First-principles data

Compound, Symmetry, Theory, Median photon energy of the optical transitions [eV]
K₂HfHF₅, Amm2, GGA-PBEsol, 11.33